First-principles data

Formula, Case, Functional, Remark, Gallium-69 contact hyperfine constant [MHz], Dipolar hyperfine coupling T(⁶⁹Ga) (A∥ = A_iso + 2T) [MHz]
GaN, "(N_{i} + B_{Ga}) complex, charge +1, spin 1, about Cs symmetry, nucleus: Ga with 4 N at 1.90 to 1.96 Å, 2.74 Å from the atom with the most spin, mean of 2 alike", HSE06, the isotropic part lacks core polarization, 55.7, 10.8